First-principles data

## CsMg₄PAs₂ (P4/mmm), (100) in-plane biaxial strain of -1%
MACE-MPA-0 (machine-learned potential) results
strain-induced change in total energy: 0.823 meV/atom
average in-plane normal stress (+ tensile, − compressive): -0.488 GPa

## SnGe₃Si₆ (Imm2), (100) in-plane biaxial strain of +3%
r²SCAN results
strain-induced change in total energy: 22.57 meV/atom
average in-plane normal stress (+ tensile, − compressive): 5.215 GPa

## In₃GaPSb₃ (Pm), shear strain of +1.5% between the [001] and [010] directions
r²SCAN results
strain-induced change in total energy: 0.583 meV/atom
shearing stress: 0.408 GPa

## TaV₂SiC₄ (P3m1), (10-10) in-plane biaxial strain of +1%
PET-OMat-S (machine-learned potential) results
strain-induced change in total energy: 2.360 meV/atom
average in-plane normal stress (+ tensile, − compressive): 3.152 GPa